DFT results

formula & space group & case & functional & remark & defect formation energy [eV] \\
\hline
HfZrMoZn & F-43m & neutral Mo vacancy, 32-atom cell, from the pure elements & PET-OMat-S (machine-learned potential) & - & 0.7 \\
tricopper silicide & C2/m & neutral copper vacancy defect (site 2 of 3), 32-atom cell, Cu-rich & MACE-MPA-0 (machine-learned potential) & - & 0.6 \\
TaV$_{2}$Fe$_{3}$ & P4/mmm & neutral iron vacancy defect (4-fold site), 24-atom cell, from the pure elements & PBEsol & doubtful: the cells may be in different spin or electronic states, so their differences needn't come from the stated change & 2.0 \\
Nb$_{3}$WVC$_{5}$ & R3m & neutral niobium vacancy defect (site 2 of 3), 40-atom cell, from the pure elements & r2SCAN & doubtful & 4.1 \\
Ba$_{2}$Pd$_{4}$AuSb$_{3}$ & P-4m2 & neutral palladium vacancy defect (site 2 of 3), 30-atom cell, from the pure elements & PBEsol & - & 1.2 \\
Ta$_{3}$Mn$_{7}$FeAl & P3m1 & neutral tantalum vacancy defect (next to 3 Al, 3 Fe, 9 Mn and 1 Ta), 36-atom cell, from the pure elements & MACE-MPA-0 (machine-learned potential) & - & 3.2 \\
Si$_{5}$Ge$_{3}$Sn$_{2}$ & Imm2 & neutral silicon-on-germanium antisite (site 3 of 3), 30-atom cell, from the pure elements & PET-OMAD-S (machine-learned potential) & - & 0.0 \\
YNbAsO & P4/nmm & neutral arsenic vacancy defect, 32-atom cell, from the pure elements & PBEsol & - & 3.0 \\